First-principles data

Calculations on an O atom (bonded to 1 In, 1 Ga and 1 Zn; 2.65 Å from the defect) at an O vacancy holding two H (charge +2; as one H on metal and a hydroxyl; the missing O was bonded to 2 Ga and 1 Zn; nearest metals Ga at 2.0 Å, Zn at 2.1 Å, Ga at 2.5 Å, Ga at 3.1 Å and In at 3.4 Å) in InGaZnO4 in the amorphous state with r2SCAN (remark: such values missed their lab check; a learned potential made the glass) yield a C_Q (e²qQ/h) of ¹⁷O of 4.87 MHz and an EFG asymmetry parameter η of 0.27.